[r2SCAN+rVV10 on rev-vdW-DF2 geometries] bare TiN(100), ordered monolayer of the sulfonic acid C12H26O3S (R-SO3H → RSO3* + ½ H2, R = dodecyl), 3.2 molecules per nm², 2 per cell (remark: this kind of calculation missed its lab check; such changes were mostly too negative): overlayer-induced change in work function ΔW = 1.08 eV
[optB88-vdW on rev-vdW-DF2 geometries] α-quartz SiO2(0001) with 9.7 geminal silanols per nm², ordered monolayer of the silanetriol C6H7F9O3Si (O-H* + R-Si(OH)3 → O-Si(OH)2R* + H2O, R = 1H,1H,2H,2H-perfluorohexyl), 2.44 molecules per nm², 1 per cell (remark: this kind of calculation missed its lab check; such changes were mostly too negative; the silanes aren't cross-linked): work function shift ΔΦ on coating (vacuum-level step, excluding band bending) = 1.00 eV
[rev-vdW-DF2] clean W(110), ordered monolayer of the thiol C6H5F9S (R-SH → RS* + ½ H2, R = 1H,1H,2H,2H-perfluorohexyl), 2.83 × 10¹⁴ molecules/cm², 1 per cell (remark: this kind of calculation missed its lab check; such changes were mostly too negative): overlayer-induced change in work function ΔW = -0.23 eV
[rev-vdW-DF2] clean Cu(100), ordered monolayer of the phosphonic acid C2H7O3P (R-PO(OH)2 → RPO3H* + ½ H2, R = ethyl), 4.51 × 10¹⁴ molecules/cm², 2 per cell (remark: this kind of calculation missed its lab check; such changes were mostly too negative): overlayer-induced change in work function ΔW = -1.36 eV